Simulation summary

We ran DFT (PBEsol) on a 2D sheet of ordered HfPtSe$_{0.5}$S$_{3.5}$ and found that its energy of mixing from HfPtSe4 and HfPtS4 as such sheets is -17.00 meV/atom.